DFT results

Formula & Space group & Method & Bulk resistivity times mean free path along the axis where the product is largest [×10⁻¹⁶ Ω m²] \\
\hline
Y$_{2}$Ni$_{4}$CuSb$_{3}$ & P$\bar{4}$m2 & DFT-r2SCAN & 34.0 \\